r2SCAN meta-GGA gives Al3Zn3Sc2 [Pmmm, no. 47] an E_f of -0.4 eV atom⁻¹.
r2SCAN meta-GGA predicts that La2NiZn [P21/m] has an E_f of -0.3 eV atom⁻¹.
r2SCAN meta-GGA predicts that Nb2Ti3Zr2 [C2/m, no. 12] has an E_f of 0.1 eV atom⁻¹.
r2SCAN meta-GGA gives GaPt4Mg5 [P4/mmm, no. 123] an E_f of -0.7 eV atom⁻¹.
r2SCAN+U gives Li2NiF4 (lithium tetrafluoronickelate(II)) [Imma, no. 74] an E_f of -2.8 eV atom⁻¹.
r2SCAN+rVV10 gives MoNiCs2Se4 [Fddd, no. 70] an E_f of -1.0 eV atom⁻¹.
r2SCAN meta-GGA predicts that Ca3(BO3)2 (calcium orthoborate) [P-1, no. 2] has an E_f of -3.1 eV atom⁻¹. In experiments on Ca3(BO3)2 (R-3c), the formation enthalpy is -3.2267 eV/atom (298 K).
r2SCAN meta-GGA predicts that ordered Mg4.5Zn0.5Ga [P4/mmm, no. 123] has an E_f of -0.1 eV atom⁻¹.
r2SCAN meta-GGA gives Ga9Ni2Ca [P6/mmm, no. 191] an E_f of -0.3 eV atom⁻¹.
r2SCAN+rVV10 predicts that PdLa4Te3 [Cmmm, no. 65] has an E_f of -1.5 eV atom⁻¹.
r2SCAN meta-GGA gives Nb2TiC2 [C2/c, no. 15] an E_f of -0.7 eV atom⁻¹.
r2SCAN+rVV10 gives C12H10FN3O [P2_1, no. 4] an E_f of -0.1 eV atom⁻¹.
r2SCAN+rVV10 predicts that HfCe3K3Se8 [R-3m, no. 166] has an E_f of -1.9 eV atom⁻¹.
r2SCAN meta-GGA predicts that RhFe2Ti3 [P4/mmm, no. 123] has an E_f of -0.5 eV atom⁻¹.
r2SCAN meta-GGA predicts that Zn15Ir2Y2 [R-3m, no. 166] has an E_f of -0.3 eV atom⁻¹.
r2SCAN meta-GGA gives AcBi2O4At [P4/mmm] an E_f of -2.0 eV atom⁻¹.